Task: estimate the HISS result for the (11-20) surface of SrRuGe3 (P63/mmc) (9.2 Å film) (remark: doubtful: it includes the strain energy of another functional's geometry).
Answer: E_surf 1.28 J m⁻²

Task: estimate the MS1 result for a (100)-oriented surface of Y3Co (Pnma, #62) (3.4 Å slab) (remark: doubtful: it includes the strain energy of another functional's geometry).
Answer: E_surf 1.08 J m⁻²

Q: What does HSE12 give for a (010)-oriented surface of Ag5Cu (Amm2, #38) (8.4 Å slab) (remark: doubtful: it includes the strain energy of another functional's geometry)?
A: The E_surf is 0.93 J m⁻².

Q: What does DFT-HSE06 give for a (11-20)-oriented surface of RuCo2Ni (P-6m2, #187) (6.4 Å slab) (remark: doubtful: it includes the strain energy of another functional's geometry)?
A: The E_surf is 1.76 J m⁻².

Q: What does DFT-PBEsol give for a (10-10)-oriented surface of MgCu3Ga2 (P63/mmc, #194) (7.2 Å slab)?
A: The E_surf is 1.42 J m⁻².

Task: estimate the MACE-MPA-0 (machine-learned potential) result for a (010)-oriented surface of MgPb4S4Se (C2/m, #12) (8.2 Å slab).
Answer: E_surf 0.20 J m⁻²

Task: estimate the DFT-PBEsol result for the (010) surface of CdZn3S4 (Pmn21) (13.4 Å film).
Answer: E_surf 0.56 J m⁻²

Task: estimate the DFT (LDA) result for a (110)-oriented surface of AgHS (Ama2, #40) (4.3 Å slab) (remark: doubtful: it includes the strain energy of another functional's geometry).
Answer: E_surf 0.29 J m⁻²

Q: What does DFT (LDA) give for a (10-10)-oriented surface of CaHgSn (P63mc, #186) (8.3 Å slab) (remark: doubtful: it includes the strain energy of another functional's geometry)?
A: The E_surf is 1.12 J m⁻².

Q: What does DFT-PBEsol give for a (010)-oriented surface of CdSnO3 (P21/m, #11) (11.4 Å slab)?
A: The E_surf is 1.13 J m⁻².

Q: What does DFT-PBEsol give for a (11-20)-oriented surface of ZnGaAsS (R3m, #160) (9.8 Å slab)?
A: The E_surf is 0.57 J m⁻².

Task: estimate the DFT-r2SCAN result for a (10-10)-oriented surface of Ti3Cu4Si2 (P-62m, #189) (10.5 Å slab).
Answer: E_surf 2.34 J m⁻²

Task: estimate the DFT-PBEsol result for the (010) surface of FrAsH (C2/m) (8.6 Å film).
Answer: E_surf 0.38 J m⁻²

Q: What does DFT-r2SCAN give for a (010)-oriented surface of Zr2Ti3Si4 (P21/c, #14) (13.5 Å slab)?
A: The E_surf is 2.47 J m⁻².

Task: estimate the DFT-r2SCAN result for a (11-20)-oriented surface of SrRhAs (P63/mmc, #194) (4.2 Å slab).
Answer: E_surf 0.99 J m⁻²

Task: estimate the HISS result for a (110)-oriented surface of La2YNi (Pnma, #62) (8.6 Å slab) (remark: doubtful: it includes the strain energy of another functional's geometry).
Answer: E_surf 0.89 J m⁻²

Task: estimate the DFT-r2SCAN result for a (010)-oriented surface of Rb2AgTaS4 (Fddd, #70) (6.8 Å slab).
Answer: E_surf 0.20 J m⁻²

Task: estimate the DFT-PBEsol result for a (100)-oriented surface of Ta2NiGe (P21/m, #11) (9.6 Å slab).
Answer: E_surf 2.71 J m⁻²

Q: What does DFT-PBEsol give for a (100)-oriented surface of Pt2Pd2Ni5 (C2/m, #12) (10.4 Å slab)?
A: The E_surf is 2.35 J m⁻².

Q: What does EAM (force field) give for a (100)-oriented surface of Mg2Au3Ag4 (C2/m, #12) (8.7 Å slab)?
A: The E_surf is 0.87 J m⁻².

Task: estimate the rMS-RPBEl result for a (10-11)-oriented surface of PdCu2Sn4 (R-3m, #166) (3.7 Å slab) (remark: doubtful: it includes the strain energy of another functional's geometry).
Answer: E_surf 0.60 J m⁻²

Task: estimate the DFT-r2SCAN result for the (110) surface of MgScZnIn (F-43m) (21.6 Å film).
Answer: E_surf 0.91 J m⁻²

Task: estimate the DFT-PBEsol result for the (001) surface of NbRhNi2 (Pmmn) (4.6 Å film).
Answer: E_surf 2.82 J m⁻²

Q: What does DFT-PBEsol give for a (110)-oriented surface of IrRh2Ni2Al5 (P4/mmm, #123) (6.2 Å slab)?
A: The E_surf is 1.95 J m⁻².

Q: What does rev-vdW-DF2 give for a (10-11)-oriented surface of Li2SrAg2P2 (R-3m, #166) (3.7 Å slab) (remark: doubtful: it includes the strain energy of another functional's geometry)?
A: The E_surf is 1.08 J m⁻².

Q: What does DFT-PBEsol give for a (010)-oriented surface of Pb3SnSe2Te2 (Cm, #8) (11.0 Å slab)?
A: The E_surf is 0.41 J m⁻².

Task: estimate the DFT-HSE06 result for a (11-20)-oriented surface of B4PAsSb2 (R3m, #160) (5.2 Å slab) (remark: doubtful: it includes the strain energy of another functional's geometry).
Answer: E_surf 1.39 J m⁻²

Task: estimate the DFT-r2SCAN result for a (010)-oriented surface of LaAu3Ge (Cm, #8) (9.7 Å slab) (remark: doubtful: it includes the strain energy of another functional's geometry).
Answer: E_surf 0.98 J m⁻²

Q: What does HISS give for the (001) surface of KAuS3 (C2/c) (10.3 Å film) (remark: doubtful: it includes the strain energy of another functional's geometry)?
A: The E_surf is 0.07 J m⁻².

Task: estimate the DFT-PBEsol result for a (10-10)-oriented surface of Zr2Pd4ZnAl (P-3m1, #164) (11.1 Å slab).
Answer: E_surf 2.18 J m⁻²

Q: What does DFT-r2SCAN give for the (010) surface of Nb5TiC6 (C2/m) (4.7 Å film)?
A: The E_surf is 3.54 J m⁻².

Q: What does mBEEF give for a (110)-oriented surface of ScRu2Bi (Fm-3m, #225) (4.5 Å slab) (remark: doubtful: it includes the strain energy of another functional's geometry)?
A: The E_surf is 1.47 J m⁻².